{"compound": "CdSc2O4", "space_group": "P-42m", "method": "hybrid DFT (HSE06)", "ΔHf [eV/atom]": -2.71}